First-principles data

Compound	Space group	System	Functional	Remark	Result
the reaction Al(N(CH3)2)F2* → Al(N(CH3)2)F* + F* on Al/Co-terminated CoAl(110)	-	-	RPBE//rev-vdW-DF2	this method puts whole depositions too far uphill	reaction energy (each species adsorbed separately) 0.63 eV
the reaction SiHF2* → SiF2* + H* on Si-terminated tetragonal WSi2(112)	-	-	harmonic transition-state theory on rev-vdW-DF2	this method missed its lab check on barriers	log10 of the forward rate constant in s⁻¹ (200 °C) 6.1; log10 of the forward rate constant in s⁻¹ (300 °C) 7.1; log10 of the forward rate constant in s⁻¹ (400 °C) 7.9; log10 of the backward rate constant in s⁻¹ (300 °C, per site at unit coverages) 5.3
NiAl (nickel monoaluminide)	Pm-3m, No. 221	cleavage fracture on (310) planes, cleaved between atomic layers 0.90 Å apart, each surface terminated by both Ni and Al	PBEsol on rescaled r2SCAN geometries	not checked against measurements; may be of another magnetic state	relaxed work of separation (both faces together, in the 1×1 cell) 4.78 J/m²; rigid work of separation (both faces together, unrelaxed) 5.03 J/m²; peak traction (in rigid separation, estimated at r2SCAN's peak opening) 27.3 GPa
Ga dangling bond (two As and one O neighbours) near the interface of Al2O3 on Ga-terminated GaAs(001)	-	0.8 Å into the GaAs from interface 1, the upper cation-terminated (001) face of GaAs against Al2O3, total charge 0, reaction: Ga-H + HF → Ga-F + H2	HISS	one path at one site in one model; the start was held apart, and is no minimum; the products have a lower arrangement; not checked against measurements	reaction energy (final less initial state) -1.19 eV
conversion of adsorbed Al(CH3)3I and adsorbed TiI3 into adsorbed Al(CH3)2I and adsorbed Ti(CH3)I3 on Al-terminated Al3Ti(110)	-	-	RPBE//rev-vdW-DF2	only an estimate, as no saddle converged	activation barrier from the separately adsorbed reactants 0.76 eV
bare wurtzite ZnO(10-10)	-	ordered monolayer of the thiol C8H18S (R-SH → RS* + H*, R = octyl, H* on a surface anion), molecules packed at 3.98 per nm², 2 to a cell	rev-vdW-DF2	this kind of calculation missed its lab check; such changes were mostly too negative	change in work function on coating (the step in the vacuum level, with no band bending) -0.78 eV
alpha-aluminum oxide	-	In_i migration, path: the lowest for long-range travel along one line, charge +1	r2SCAN meta-GGA	a rival form or path lies close; not checked against measurements	migration barrier at a hydrostatic volume change of -1.5% 1.646 eV; migration barrier at a hydrostatic volume change of +1.5% 1.520 eV; migration barrier at -2% biaxial strain in the (001) plane 2.253 eV; migration barrier at +2% biaxial strain in the (001) plane 0.954 eV; migration barrier at -1% strain under uniaxial stress along [100] in the most favourable orientation 1.624 eV; migration barrier at +1% strain under uniaxial stress along [100] in the most favourable orientation 1.440 eV
a-HfO2 with OH coverage of 6.7 nm⁻²	-	C atom (in CH2O; bonded to 2 H and O, and to O of the surface) of reacted HCHO (turned into CH3O2 (with OH from the slab, on Hf)), coverage 0.84 × 10¹⁴ cm⁻²	r2SCAN on r2SCAN+rVV10 geometries	one small patch, and a learned potential made the glass; other products may be lower	Bader charge of C (ground state) 1.05 e; Bader charge of C (with the core hole, counting its charge) -0.03 e; adsorbate's gain of Bader electrons with the core hole (which overstates the charge transfer) 0.71
rutile TiO2 with 2 Al for Ti and 1 O vacancy in 8 formula units	-	lowest arrangement found, (001) film at 0% biaxial strain, space group Cm, the ideal rutile cell's axes a ≤ b, single domain at 0 K and fixed strain	GGA-PBEsol	the same calculation in r2SCAN+rVV10 missed its lab check; r2SCAN+rVV10 missed a lab check of how strain shifts anatase's soft mode; undoped rutile TiO2 comes out much too soft	polarization induced by 1 MV/cm (normal to the film, in the softer sense) 7.05 μC/cm²; energy density stored at 1 MV/cm (normal to the film, in the softer sense) 3.52 J/cm³
amorphous SiO2 with 4.1×10¹⁴ OH/cm²	-	reaction O-H* + Ru(EtCp)2 → O-Ru(EtCp)* + EtCpH (Ru(EtCp)2 = bis(ethylcyclopentadienyl)ruthenium) at a full inhibitor layer of (3-aminopropyl)triethoxysilane (bound by APTES + H* → SiC7H18NO2* + C2H6O; 1.4 per nm²), 1.45 nm² surface unit cell, gas-phase pressure of 10 Pa	transition-state theory on r2SCAN+rVV10	not checked against measurements; an unconfirmed saddle; one patch of a glass that a learned potential made; the slab has a lower form; with estimated vibrations	Arrhenius activation energy of the reaction from the adsorbed state (250 °C) 2.70 eV; log10 of the prefactor of the reaction from the adsorbed state in s⁻¹ (250 °C) 11.1; log10 of the rate constant of the reaction from the adsorbed state in s⁻¹ (250 °C) -14.9; log10 of the reverse rate constant in s⁻¹ (250 °C) 6.4; log10 of the reaction probability per collision (250 °C) -25.9
InMe3 adsorbed on bare Ru(0001)	-	coverage 0.99 per nm², reacted: split into InCH3 (on Ru) and 2 × CH3 (on Ru), 2 In-C bonds opened	r2SCAN+rVV10	this method missed its lab check	reactive adsorption energy from the gas (negative if exothermic) -4.24 eV
gaseous MoCl2(OtBu)	-	name: (tert-butoxo)dichloromolybdenum	ωB97M-V//ωB97X-D3(BJ)	not checked against measurements	adiabatic electron affinity 1.66 eV
the gas-phase ion-pair formation e⁻ + CF3CF2CHF2 → n-C3F7⁺ + H⁻ + e⁻	-	parent molecule: 1,1,1,2,2,3,3-heptafluoropropane	ωB97M-V//ωB97X-D3(BJ)	not checked against measurements	thermochemical threshold energy at 0 K 12.61 eV
the reaction CH3OH* → CH3* + OH* on Si-terminated NiSi2(111)	-	-	harmonic transition-state theory on RPBE//rev-vdW-DF2	-	log10 of the forward rate constant in s⁻¹ (200 °C) 6.2; log10 of the forward rate constant in s⁻¹ (300 °C) 7.6; log10 of the forward rate constant in s⁻¹ (400 °C) 8.6; log10 of the backward rate constant in s⁻¹ (300 °C, per site at unit coverages) -11.6; log10 of the reaction probability per collision from the gas (300 °C) -9.1
InGaZnO4 (amorphous, low density, 5.24 g/cm³)	-	24 Zn atoms, sample 8, generated by quenching, no defect introduced	HSE06 on r2SCAN geometries	such values missed their lab check; a learned potential made the glass	mean size of the quadrupole coupling C_Q of ⁶⁷Zn (over all) 26.7 MHz; mean size of the quadrupole coupling C_Q of ⁶⁷Zn (over the 22 bonded to 4 O) 24.1 MHz
Al(CH3)F2/Mo(111) adsorption system	-	-	rev-vdW-DF2	-	zero-point energy change on adsorption 0 eV; net Bader charge on the adsorbate -0.42 e; work function change on adsorption (one adsorbate per 1.2 nm²) 0.01 eV; highest harmonic wavenumber of the adsorbate 2949 cm-1
Ge (germanium)	-	Fe_Ge, spin state with total moment 2 μB for defect charge 0 and 3 μB for defect charge -1, metastable form of the defect at charge -1	HISS	the spin is unsure; may be a broken-symmetry spin state; such values missed their lab check	relaxation energy (charge 0, from the geometry of charge -1) 0.05 eV; Huang Rhys factor (charge 0, from the geometry of charge -1) 4.3; effective phonon energy (charge 0, along the 0/-1 configuration coordinate) 11 meV; relaxation energy (charge -1, from the geometry of charge 0) 0.06 eV; Huang Rhys factor (charge -1, from the geometry of charge 0) 4.9; effective phonon energy (charge -1, along the 0/-1 configuration coordinate) 12 meV
Al2O3/GaN(0001)	-	Ga atom (bonded to 3 N at 1.99 to 2.03 Å and 1 Al at 2.69 Å; 1.6 Å from the defect's centre; 0.7 Å into the GaN from the interface at the Ga face (0001) of GaN) at an O vacancy (charge 0; 0.8 Å into the amorphous Al2O3 from the interface at the Ga face (0001) of GaN) in a stack	HSE06 ΔSCF	atoms' shifts narrowly missed their lab check; one small model of the interface; the glass has partly ordered	core-level Ga 2p binding-energy shift (relative to the same atom without the defect) -0.49 eV
double sulfur vacancy on adjacent sites of one atomic plane in suspended monolayer 2H-MoS2	-	-	r2SCAN+rVV10	not checked against measurements	binding energy (positive if they attract) (between neutral defects) 0.06 eV
an O vacancy in amorphous In-Ga-Zn oxide (In:Ga:Zn = 1:4:1)	-	174-atom sample no. 8, Fermi level at the conduction band minimum, against ½O2	HISS	a learned potential made the glass; not checked against measurements	formation energy at the most stable site (charge +2) 3.76 eV; formation energy at the most stable site (charge 0) 2.90 eV
In-doped SiGe (F-43m, 6.25% of Ge sites substituted, 1.5×10²¹ cm⁻³)	-	ordered alloy supercell, periodic charge-neutral doping, pristine r2SCAN lattice constants, SOC not included	TASK on r2SCAN geometries	the same calculation in HSE06 missed its lab check	calculated change in the band gap on doping (between the host-like band edges) -0.172 eV
isolated AlN(10-10) slab of 6 cation planes built from the P6_3mc wurtzite phase	-	cell: 2×1, cell area: 31 Å², HCl uptake: 2 per face per cell	one-shot HSE06 on r2SCAN+rVV10 orbitals and geometries	not checked against measurements; sensitive to the arrangement of H	change in ionisation energy from the bare film (from the bulk band edge, mean of both faces) 2.18 eV
pristine (111) facet of Ni	-	ordered monolayer of the thiol C2H6S (R-SH → RS* + ½ H2, R = ethyl), molecules packed at 3.85 per nm², 1 to a cell	BEEF-vdW on rev-vdW-DF2 geometries	not checked against measurements	reaction energy per molecule (from the uncoated surface and the gas, negative if favourable) -1.25 eV; work function of the uncoated surface 5.28 eV
crystalline Si3Ge (P-4m2) with 2.5×10²⁰ cm⁻³ of C impurities at 0.694% Si-site occupancy	-	ordered alloy, periodic array of neutral dopants, site beside 4 Si, at the undoped r2SCAN lattice, site symmetry -42m, no spin-orbit coupling	r2SCAN meta-GGA	not checked against measurements; another form is close in energy, and other methods may prefer it	shift of the valence band edge on doping (aligned at the host's cores) -0.001 eV; spectral weight kept by the valence band edge 98 %; share of the valence band edge on C 0.4 %; shift of the conduction band edge on doping (aligned at the host's cores) -0.009 eV; spectral weight kept by the conduction band edge 99 %; share of the conduction band edge on C 0.0 %